First-principles data

RP-phase Sr4Ti3O10 co-doped with 1 La and 1 Na at the Sr site per 2 f.u., energetically preferred among sampled configurations, mechanically free, P1 structure
functional: r2SCAN+rVV10
remark: not checked against measurements; the Ruddlesden-Popper cell can't hold tilts that may lower it
effective coordination number of Sr: 9.9
largest displacement of Sr from its ideal site: 0.08 Å
mean bond length of La: 2.665 Å
shortest bond of La: 2.527 Å
effective coordination number of La: 10.8
largest displacement of La from its ideal site: 0.07 Å

polar Pca2₁ phase of HfO2 with 6.25 cat.% Sr and compensating vacancies on 3.12% of O sites, in-plane lattice fixed to the polar phase's (001) plane at -2% biaxial strain, most stable orientation of this phase, one Hf30Sr2O62 special quasirandom structure
functional: r2SCAN+rVV10
effective coordination number of Sr: 6.0
mean bond length of Sr: 2.447 Å
effective coordination number of Hf: 6.5
mean bond length of Hf: 2.121 Å
effective coordination number of O: 3.3
mean bond length of O: 2.124 Å

antipolar orthorhombic (Pbca) Hf0.5Zr0.5O2 doped with 6.25 cat.% Sr, charge-compensated by oxygen vacancies on 3.12% of the O sites, in-plane lattice fixed to the polar phase's (001) plane at -2% biaxial strain, most stable orientation of this phase, one Hf15Zr15Sr2O62 special quasirandom structure
functional: r2SCAN+rVV10
effective coordination number of Sr: 5.9
mean bond length of Sr: 2.463 Å
effective coordination number of Hf: 6.6
mean bond length of Hf: 2.123 Å
effective coordination number of Zr: 6.5
mean bond length of Zr: 2.142 Å

strontium and molybdenum co-doped tetragonal-phase HfO2 (P42/nmc), at 6.25% and 6.25% of cation sites, respectively, zero stress, one Hf28Sr2Mo2O64 special quasirandom structure (SQS)
functional: r2SCAN+rVV10
remark: the tetragonal cell is distorted, and is tetragonal only on average
effective coordination number of Sr: 7.8
mean bond length of Sr: 2.440 Å
effective coordination number of Hf: 6.6
mean bond length of Hf: 2.136 Å
effective coordination number of Mo: 4.2
mean bond length of Mo: 1.814 Å